Calculated properties

amorphous SiO2 with 4.1 OH per nm², reaction O-H* + O-Al(acac)2* → (O)2Al(acac)* + Hacac (later ligand exchange; following O-H* + Al(acac)3 → O-Al(acac)2* + Hacac; the grafted Al is bonded to one O of the surface), 1.45 nm² cell / HSE06-D3(BJ)//r2SCAN+rVV10 (remark: may be largely strain; one patch of a glass that a learned potential made) / calculated gap of the thin slab with its surface states (after the step, with any gaseous product gone) 4.67 eV / highest occupied level of the slab (after the step, with any gaseous product gone, relative to vacuum) -7.27 eV / lowest unoccupied level of the slab (after the step, with any gaseous product gone, relative to vacuum) -2.60 eV